Simulation summary

We ran r²SCAN+rVV10 with HSE06 band edges on a Sn-on-Bi substitution (SnBi) in tellurobismuthite (Bi₂Te₃) (remark: a further charge may be stable; this method missed its lab check) and found that its highest stable charge state is 0.00 e and its lowest stable charge state is -1 e. We ran r2SCAN on Na_i near the a-HfO₂/a-In₃GaZn₂O₈ interface (0.5 Å into the amorphous In3GaZn2O8 from interface 2, bonded to 5 O + 1 Zn at charge +1, Fermi level at the VBM of amorphous In3GaZn2O8, against bcc Na) (remark: one site in one model; includes a wider rearrangement of the stack; not checked against measurements) and found that its formation energy, charge state +1 is -2.51 eV. When the reactant complex of the gas-phase addition WO2Cl2 + SiH3N(CH3)2 → WO(N(CH3)2)(SiH3O)Cl2 (singlet) is calculated with PW6B95-D3(BJ)//ωB97X-D3(BJ) (remark: not checked against measurements), the enthalpy change from the free reactants at 298 K is -71.6 kJ/mol. We ran HISS on a dangling bond on a Ga atom bonded to three N, with Cl added, near the interface of SiO₂ on the polar orientations of Al₀.₂₅Ga₀.₇₅N (depth 0.6 Å in Al₀.₂₅Ga₀.₇₅N from interface 1 between metal-polar (0001) Al₀.₂₅Ga₀.₇₅N and SiO₂) (remark: one site in one model; shallow levels aren't counted; a lower structure may be missing; the passivant doesn't stay bonded at the defect; the defect moves or rebonds away from this site) and found that its charge state with the lowest formation energy at every Fermi level in the Al₀.₂₅Ga₀.₇₅N gap is 0.00 e. When an O atom (bonded to 4 In; 3.98 Å from the defect) at interstitial H (charge +1; as a hydroxyl; nearest metals Zn at 2.4 Å, In at 2.6 Å, Zn at 2.8 Å, In at 2.9 Å and In at 2.9 Å) in amorphous indium zinc oxide with an atomic In:Zn ratio of 2:1 is calculated with HSE06 on r²SCAN geometries (remark: such values missed their lab check; a learned potential made the glass), the ¹⁷O NMR quadrupolar coupling parameter C_Q is -2.71 MHz. We ran RPBE//rev-vdW-DF2 on the reaction Si2H6* → 2 SiH3* on Si-terminated tetragonal WSi2(112) precovered with 8.0 Cl per nm² (1.24 nm² cell) (remark: the layer has a lower arrangement that the search missed; the surface itself rearranges; may include a further rebuilding of the surface; no saddle, and the path may rise further) and found that its apparent activation energy along the proposed path, relative to the reactant in the gas phase is 3.11 eV. We ran RPBE//rev-vdW-DF2 on bond cleavage in H₂O* yielding OH* and H* on the (111) facet of Rh after preadsorption of 1.9 C5H4Et per nm² (1.57 nm² surface supercell) (remark: not checked against measurements) and found that its reaction energy at infinite separation of the adsorbed species is 0.31 eV. When the transition state of the gas-phase ligand exchange TiCpCl3 + AlH3 → TiHCl3 + AlH2Cp (singlet path, step 1 of 2) is calculated with ωB97X-D3(BJ), the magnitude of the imaginary vibrational frequency is 190 cm-1 and the Σq_Hirshfeld (atoms of reactant 1) is 0.05 e. When an O atom (bonded to 2 In, 1 Ga and 1 Zn at 1.93 to 2.34 Å) in a-In–Ga–Zn–O with cation ratio In:Ga:Zn = 3:1:1 (pristine, quenched model 7) is calculated with LAK on r²SCAN geometries (remark: such values missed their lab check; a learned potential made the glass), the ¹⁷O NMR quadrupolar coupling parameter C_Q is 2.31 MHz. When gaseous MoO2(acac) (name: (acetylacetonato)dioxomolybdenum) is calculated with G0W0@ωB97X-D3(BJ)//ωB97X-D3(BJ) (remark: not checked against measurements), the binding energy of occupied level 13, counted from the highest, with levels of like energy grouped is 14.3 eV, the binding energy of occupied level 14, counted from the highest, with levels of like energy grouped is 14.3 eV, the binding energy of occupied level 15, counted from the highest, with levels of like energy grouped is 14.6 eV, the binding energy of occupied level 16, counted from the highest, with levels of like energy grouped is 15.1 eV, the binding energy of occupied level 17, counted from the highest, with levels of like energy grouped is 15.2 eV and the binding energy of occupied level 18, counted from the highest, with levels of like energy grouped is 15.6 eV. When a Sr–La defect pair (SrHf–LaZr) in ordered Hf₀.₅Zr₀.₅O₂ (Pc) (polar orthorhombic phase, Hf and Zr in alternate (001) planes, charge 0, spin 1/2, about C1 symmetry, nucleus: Sr with 8 O at 2.31 to 3.11 Å, part of the defect, 5.73 Å from the atom with the most spin) is calculated with HSE06 (remark: the defect's images may have set the spin's place; the isotropic part lacks core polarization), the isotropic ⁸⁷Sr hyperfine coupling constant is 0.03 MHz and the ⁸⁷Sr anisotropic hyperfine coupling b (A∥ = a + 2b) is -0.03 MHz. When Mn on Hf's site in HfSiO4 (I41/amd) (charge +2, spin 5/2, about Cs symmetry, nucleus: O with 1 Si at 1.64 Å and 1 Hf at 2.15 Å, 2.83 Å from the atom with the most spin, mean of 2 alike) is calculated with r²SCAN on HSE06 geometries (remark: in a test radical the isotropic part was over 25% off the all-electron value), the ¹⁷O hyperfine coupling (Axx + Ayy + Azz)/3 is -17.9 MHz and the anisotropic ¹⁷O hyperfine coupling constant b (A∥ = a + 2b) is -18.7 MHz.